First-principles data

Task: estimate the DFT-PBEsol result for the band of the Ge-H stretch of GeH bonded to Ge and two Si (one mode per cell) at the reacting site after the step SiH2Cl2(g) → SiHCl2* + H* (at the two atoms of one dimer (bare Ge and bare Ge)) on clean (2 × 1) Si(001) surface (in-plane cell area of 2.4 nm²) (remark: not checked against measurements; the product may have lower forms; rough, from few k-points).
Answer: infrared intensity (per cell, summed over both in-plane directions) 13 km/mol

Task: estimate the ωB97M-V//ωB97X-D3(BJ) result for the polar dissociation of an isolated RuCl₃Br molecule to RuCl₃⁺ and Br⁻ by electron impact (remark: not checked against measurements; a ground state's spin is unsure).
Answer: thermochemical threshold energy at 0 K 8.29 eV

Task: estimate the DFT (r2SCAN) result for B on Si's site next to Cl on C's site in 4H-SiC (P63mc) (4H polytype, charge +2, Cs symmetry, atom: the defect's B, with 3 C as neighbours).
Answer: single-atom (Einstein) wavenumber (stiffest axis, with all other atoms held) 744 cm-1, single-atom (Einstein) wavenumber (middle axis, with all other atoms held) 731 cm-1 and single-atom (Einstein) wavenumber (softest axis, with all other atoms held) 584 cm-1

Q: What does rev-vdW-DF2 give for the reaction SiCl2I2* → SiClI2* + Cl* on Si-terminated TiSi(210) (axes b < c < a) (remark: not checked against measurements; an adsorbate has partly split)?
A: The reaction energy (each species adsorbed separately) is -0.83 eV.

Q: What does B3LYP-D4/C-PCM give for the first transition state in the aqueous cleavage of the Si-Si bond of Si(AsH2)(SiH3)(OH)-SiH3 (a cluster model of silicon with arsenic) by HF2⁻ (3 further explicit waters, etchant at 1 mol/L, associative path; at this point: Si-F forms)?
A: The Si-Si distance (bond to the leaving group) is 2.340 Å, the magnitude of the imaginary frequency is 118 cm-1, the Si-F distance (forming bond) is 2.300 Å and the angle between the forming bond and the bond to the leaving group is 76 degrees.

Q: What does B3LYP-D4/C-PCM give for the first transition state in the aqueous cleavage of the Si-O bond of Si(OH)-O at a corner of the cage Si4O6, whose other corners bear H (a cluster model of SiO2) by OH⁻ (3 further explicit waters, etchant at 1 mol/L, associative path; at this point: Si-O forms and 2 H transfers)?
A: The Si-O distance (bond to the leaving group) is 1.725 Å, the magnitude of the imaginary frequency is 156 cm-1, the Si-O distance (forming bond) is 2.224 Å and the angle between the forming bond and the bond to the leaving group is 178 degrees.

Q: What does PBEsol ΔSCF on r2SCAN+rVV10 geometries give for an S atom (in F2S; bonded to 2 F, and to O of the surface) of reacted SF4 (split into F2OS (with O from the slab, with no bond to the surface), HF (with H from the slab, with no bond to the surface) and F (on Al)) on amorphous Al₂O₃ surface at a coverage of 7.2 OH per nm² (surface coverage 0.90 nm⁻²) (remark: its lab check passed, but had no case like this; one small patch, and a learned potential made the glass; the surface is metastable, as it has a lower form; other products may be lower; less sure, as electrons probably drifted into a level that the hole pulls down)?
A: The core-level S 2p3/2 binding energy (from the vacuum level of the adsorbate-free surface, calibrated to one measured line) is 173.68 eV.

Task: estimate the LAK on r2SCAN geometries result for an In atom (with a share of the trapped electrons; neighbours O at 2.07, 2.22 and 2.26 Å; nearest metal In at 2.81 Å; 4.02 Å from the defect) at an O vacancy holding one H (charge -1; as H on metal; the missing O was bonded to 2 Ga and 1 Zn; nearest metals Ga at 1.8 Å, Zn at 2.0 Å, Ga at 2.8 Å, Zn at 3.1 Å and Zn at 3.6 Å) in low-density amorphous InGaZnO₄ (5.24 g/cm³) (remark: such values missed their lab check, which had only other elements; a learned potential made the glass; it may ionize in a larger cell; metals trap two of the electrons, and in HSE06 such forms are almost never as stable as charge +1).
Answer: quadrupole coupling C_Q of ¹¹⁵In -339 MHz and field-gradient asymmetry η 0.30

Task: estimate the LDA + Kubo-Greenwood on PBEsol geometries result for randomly distributed Al vacancies in Al₆Re (No. 63) (7% of Al sites, equivalent to 6.1 per 100 total lattice sites, no thermal vibrations, isotropic average) (remark: not checked against measurements; the perfect host distorts too; many defects may have changed form on relaxing; not fully relaxed).
Answer: residual resistivity 137 μΩ cm and residual resistivity per defect concentration 22 μΩ cm per % of sites

Q: What does DFT (LDA) give for antipolar Pbca-ZrO₂ with 6.25% of the host cations replaced by aluminum and 1.56% of the oxygen sites left vacant to compensate (+2% biaxial strain relative to the polar phase's (111) plane, lowest-energy orientation for this phase, one Zr₃₀Al₂O₆₃ SQS cell) (remark: not checked against measurements; the polar phase is strongly distorted)?
A: The energy relative to the polar Pca21 film is 31.0 meV per formula unit.

Task: estimate the DFT (r2SCAN) result for Co (No. 194) (constant hydrostatic P = 8 GPa, tension ∥ [21̄1̄0], other σij relaxed, σ and ε referenced to the state under P alone) (remark: not checked against measurements; the functionals may not fail in the same way).
Answer: ideal tensile strength (first peak of the true stress) 5.12 GPa and engineering tensile strain at the peak stress 3.8 %

Task: estimate the LAK with a full core hole on r2SCAN geometries result for an O atom (neighbours Ga at 1.83 Å (which has 4 O), Zn at 1.96 Å (5 O), In at 2.14 Å (5 O)) in amorphous multicomponent oxide with In, Ga and Zn cations in a mole ratio of 1:2:1 (defect-free, melt-quenched sample 3, broadened by 1 eV, energy scale aligned to the experimental peak of ZnO) (remark: such values missed their lab check; a learned potential made the glass).
Answer: onset of the O K-edge absorption (where the cross-section reaches 0.25 Mb) 531.99 eV, centroid of the O K-edge absorption (over 528 to 548 eV) 538.51 eV, peak energy of the O K-edge absorption (1st of 4 peaks) 534.1 eV, peak energy of the O K-edge absorption (2nd of 4 peaks) 536.8 eV, peak energy of the O K-edge absorption (3rd of 4 peaks) 539.9 eV and peak energy of the O K-edge absorption (4th of 4 peaks) 542.5 eV

Task: estimate the PBE0-D3(BJ)//ωB97X-D3(BJ) result for the gas-phase reaction of RhCl(PF₃) with CH₃CH₂I giving the oxidative-addition product Rh(C₂H₅)ClI(PF₃) (remark: the same calculation in ωB97M-V missed its lab check on activation energies; backside and radical paths weren't searched).
Answer: activation enthalpy at 298 K (from separated reactants, singlet path) -51.7 kJ/mol

Q: What does r2SCAN+rVV10 give for Sr-doped monoclinic Hf₀.₅Zr₀.₅O₂ (P21/c) with Sr on 3.12% of cation sites and charge-compensating vacancies on 1.56% of O sites (0% biaxial strain relative to the polar phase's (001) plane, lowest-energy orientation for this phase, one Zr₁₆Hf₁₅SrO₆₃ SQS cell) (remark: not checked against measurements)?
A: The mean static permittivity (at fixed strain) is 18.6, the static permittivity normal to the film (at fixed strain, with its long axis along the film's normal and its twofold axis in the film's plane) is 15.8, the mean optical permittivity is 4.71, the lowest principal static permittivity (at fixed strain) is 15.4, the middle principal static permittivity (at fixed strain) is 20.0 and the highest principal static permittivity (at fixed strain) is 20.5.

Q: What does DD-r2SCAN give for germanium replacing aluminum adjacent to a nitrogen vacancy defect in AlN (lowest-energy structure taken separately for each charge) (remark: not checked against measurements)?
A: The lowest principal value of the elastic dipole (positive if it expands the crystal) (charge +2, Fermi level at the valence band top) is -6.0 eV, the middle principal value of the elastic dipole (positive if it expands the crystal) (charge +2, Fermi level at the valence band top) is -3.4 eV and the highest principal value of the elastic dipole (positive if it expands the crystal) (charge +2, Fermi level at the valence band top) is 14.5 eV.

Task: estimate the DFT (r2SCAN) result for a Zn atom (bonded to 4 O; 2.71 Å from the defect) at an O vacancy holding one H (charge +1; as H on metal; the missing O was bonded to 4 Zn; nearest metals Zn at 1.8 Å, Zn at 1.9 Å, Zn at 1.9 Å, Zn at 2.7 Å and Ga at 3.8 Å) in gallium zinc oxide (amorphous, 1 Ga per 5 Zn) (remark: such values missed their lab check; a learned potential made the glass).
Answer: quadrupole coupling C_Q of ⁶⁷Zn 34.5 MHz and field-gradient asymmetry η 0.33

Q: What does scalar-relativistic r2SCAN give for an isolated neutral Na–Ta atom pair (lowest-lying electronic state obtained)?
A: The highest occupied orbital energy (0.25 Å apart) is -4.83 eV, the highest occupied orbital energy (0.3 Å apart) is -3.82 eV, the highest occupied orbital energy (0.35 Å apart) is -3.73 eV, the highest occupied orbital energy (0.4 Å apart) is -3.81 eV, the highest occupied orbital energy (0.45 Å apart) is -3.88 eV and the highest occupied orbital energy (0.5 Å apart) is -3.91 eV.

Q: What does DFT (LDA) give for P21/c monoclinic ZrO₂ doped with Ce on 12.5% of cation sites, dopants filling adjacent cation planes in turn, planes normal to b of the polar phase (no applied stress or strain, modeled with a Zr₂₈Ce₄O₆₄ cell)?
A: The mean static permittivity (at fixed strain) is 21.3, the lowest principal static permittivity (at fixed strain) is 18.0, the middle principal static permittivity (at fixed strain) is 22.0 and the highest principal static permittivity (at fixed strain) is 24.0.

Task: estimate the ωB97M-V//ωB97X-D3(BJ) result for gaseous Cu(hfac)⁺ (cation of: (hexafluoroacetylacetonato)copper).
Answer: ground-state spin multiplicity 2

Q: What does HSE06 (relaxed in HSE06) give for the N_O defect in a-In-Ga-O (In/Ga = 1/1) (O site, original bond lengths 1.83 Å (Ga), 2.09 Å (In), 2.10 Å (In)) (remark: a learned potential made the glass; not checked against measurements, and a related check on crystals missed; one site in one model; includes a lasting rearrangement of the glass)?
A: The effective correlation energy U is 1.47 eV.

Q: What does rev-vdW-DF2 on r2SCAN+rVV10 geometries give for one CH4 molecule in amorphous SiO2 of low density (at one cell's bottleneck, in a ring of 8 Si and 8 O atoms, centred 2.62 Å from the nearest atom of the undisturbed glass, closest contact H to O 2.31 Å) (remark: not checked against measurements; the glass is a bond-switching model)?
A: The barrier to permeation (highest point of the easiest path through the glass, relative to the free gas) is 0.19 eV and the barrier to diffusion (highest point of the easiest path through the glass, relative to the lowest site) is 0.52 eV.

Q: What does transition-state theory on r2SCAN+rVV10 give for MoCl5 adsorbed on clean (110) surface of tungsten (10 Pa gas pressure, 1.13 nm² cell) (remark: a lower, reacted state exists)?
A: The log10 of the equilibrium fractional coverage by the intact molecule, ignoring reactions (250 °C) is 0.0.

Q: What does B2GP-PLYP-D3(BJ)//ωB97X-D3(BJ) give for the gas-phase dissociative electron attachment e⁻ + YHEt2 → YHEt⁻ + C2H5 (remark: not checked against measurements)?
A: The thermochemical threshold energy at 0 K is 1.91 eV.

Q: What does RPBE give for the Σ43 (761)[-111] symmetric tilt grain boundary in bcc Nb (remark: the same calculation in r2SCAN missed its lab check)?
A: The grain boundary energy is 0.722 J/m².